ZrIrP (P-62m, no. 189) | r2SCAN | cohesive energy E<sub>c</sub> including the spin-orbit interaction: 6.30 eV atom⁻¹
CrV<sub>2</sub>Te<sub>6</sub> (C2/m, no. 12) | r2SCAN+rVV10 | shear modulus: 14.5 GPa | Young modulus: 38.2 GPa | negative ratio of transverse to axial strain: 0.32 | D<sub>calc</sub>: 6.41 g/cm^3 | bulk modulus under hydrostatic loading: 33.5 GPa | universal anisotropy factor A<sub>U</sub>: 1.4
Ba<sub>4</sub>TiN<sub>4</sub> (P-1, no. 2) | r2SCAN | number of 5p electrons per barium atom in filled states: 5.9 | normalized first moment of the occupied Ba 5p projected density of states about the VBM: -12.81 eV | number of 3d electrons per titanium atom in filled states: 2.5 | normalized first moment of the occupied Ti 3d projected density of states about the VBM: -1.84 eV | number of 2p electrons per nitrogen atom in filled states: 4.5 | normalized first moment of the occupied N 2p projected density of states about the VBM: -1.46 eV
Rb<sub>2</sub>SrGeCl<sub>6</sub> (P2<sub>1</sub>/c, no. 14) | r2SCAN with spin–orbit coupling | spin splitting of the valence band: 0.00 meV | k-linear spin-splitting coefficient of the valence band: 0.00 eV Å | CB spin splitting: 0.00 meV | conduction-band spin-splitting constant α: 0.00 eV Å
BaEr2CoO5 (Pnma) | r2SCAN+U | average Bader charge of Ba: 1.54 e | average Bader charge of Er: 2.15 e | average Bader charge of Co: 1.26 e | average Bader charge of O: -1.42 e
KAgGaF<sub>6</sub> (C2, no. 5) | r2SCAN | theoretical energy gap: 0.9 eV
LuFe<sub>2</sub>O<sub>4</sub> (P1, no. 1) | r2SCAN+U | number of 2p electrons per oxygen atom in filled states: 5.1 | normalized first moment of the occupied O 2p projected density of states about the VBM: -4.29 eV
La<sub>3</sub>Pd<sub>3</sub>Cu<sub>2</sub> (Cmcm, no. 63) | r2SCAN | average Bader charge of La: 1.45 e | average Bader charge of Pd: -1.14 e | average Bader charge of Cu: -0.46 e
Ca<sub>2</sub>AgSn (Fm-3m, no. 225) | r2SCAN | number of 4d electrons per silver atom in filled states: 9.9 | centroid of the occupied Ag 4d PDOS (E<sub>F</sub> = 0): -4.71 eV | number of 5s electrons per tin atom in filled states: 1.7 | centroid of the occupied Sn 5s PDOS (E<sub>F</sub> = 0): -7.09 eV | number of 5p electrons per tin atom in filled states: 4.2 | centroid of the occupied Sn 5p PDOS (E<sub>F</sub> = 0): -1.55 eV
LaYSbTe (R3m, no. 160) | r2SCAN+rVV10 | resistivity–mean free path product along the worst axis: 22.1 ×10⁻¹⁶ Ω m²
Na₂SrPuSe₄ (P2/m) | r2SCAN+rVV10 shifted to the HSE06 gap | n at 589 nm along the indicatrix axis 17° from the crystallographic c axis: 2.19 | RI at 589 nm (vibration direction 37° from a): 2.46 | n (E ∥ b, λ = 589 nm): 2.50
NbV<sub>2</sub>Se<sub>6</sub> (C2/m, no. 12) | r2SCAN+rVV10 | mean atomic volume: 22 Å^3/atom
FeB<sub>2</sub>O<sub>4</sub> (P-1, no. 2) | r2SCAN+U | effective hole mass 22° away from the [110] direction: 9.4 m_0 | effective mass of holes at 5° to the c-axis: 31 m_0
Rb2BaUSe4 (P2/m) | r2SCAN+rVV10 shifted to the HSE06 gap | refractive index n (λ → ∞): 2.10 | optical dielectric constant: 4.41 | real refractive index (589 nm): 2.20 | birefringence in the long-wavelength limit: 0.140 | birefringence at 589 nm: 0.185 | direct optical absorption onset E<sub>onset</sub> at 1 μm⁻¹: 2.64 eV
Sr<sub>3</sub>As<sub>4</sub> (Fdd2, no. 43) | r2SCAN+rVV10 | elastic tensor component C<sub>44</sub>: 26.4 GPa | elastic tensor component C<sub>55</sub>: 21.9 GPa | elastic tensor component C<sub>66</sub>: 29.7 GPa
BaPtSn (C2/m, no. 12) | r2SCAN | elastic tensor component C<sub>11</sub>: 51.0 GPa | elastic tensor component C<sub>12</sub>: 31.3 GPa | elastic tensor component C<sub>13</sub>: 19.7 GPa | elastic tensor component C<sub>22</sub>: 117 GPa | elastic tensor component C<sub>23</sub>: 25.0 GPa | elastic tensor component C<sub>33</sub>: 64.0 GPa
TaPdTe<sub>5</sub> (Cmcm, no. 63) | r2SCAN+rVV10 | palladium 4d density of states at the Fermi energy per eV per palladium atom: 0.16 | tantalum 5d density of states at the Fermi energy per eV per tantalum atom: 0.20 | tellurium 5s density of states at the Fermi energy per eV per tellurium atom: 0.012 | tellurium 5p density of states at the Fermi energy per eV per tellurium atom: 0.24
MgCo<sub>2</sub>Ga<sub>3</sub> (Cmcm, no. 63) | r2SCAN | mean atomic volume: 15 Å^3/atom
Ca<sub>2</sub>GaBr (P2<sub>1</sub>/m, no. 11) | r2SCAN+rVV10 | solar energy absorption of an opaque layer: 59 % | T<sub>lum</sub> (film thickness 10 nm): 39 % | width of the photon-energy range with hyperbolic dispersion: 0.00 eV | average interband ε₂ between 800 and 2500 nm: 12
Sc3Ga2 (I4/mcm) | r2SCAN | ε″ (interband, 0.5 eV): 48 | ε″ (interband, 0.75 eV): 38 | ε″ (interband, 1 eV): 38 | ε″ (interband, 1.25 eV): 30 | ε″ (interband, 1.5 eV): 28 | ε″ (interband, 2 eV): 19
Rb<sub>2</sub>AgF<sub>3</sub> (C2/c, no. 15) | r2SCAN | principal component of the electric field gradient at the rubidium site: 2.84 ×10²¹ V/m² | rubidium electric field gradient (EFG) asymmetry parameter: 0.60 | abs(C<sub>Q</sub>) for Rb: 9.18 MHz | highest pure quadrupole resonance frequency of rubidium: 4.86 MHz | principal component of the electric field gradient at the silver site: 16.2 ×10²¹ V/m² | silver electric field gradient (EFG) asymmetry parameter: 0.75
Re2OF8 (C2/m) | r2SCAN+rVV10 | effective hole mass along the crystallographic c axis: 0.86 m_0
RbSiHSe<sub>3</sub> (C2/m, no. 12) | r2SCAN+rVV10 | conduction-band effective mass: 0.53 m_0
Zr<sub>2</sub>Ni<sub>2</sub>AlSb (I-42d, no. 122) | r2SCAN shifted to the HSE06 gap | refractive index perpendicular to the c axis at 589 nm: 4.56 | refractive index along the c axis at 589 nm: 4.97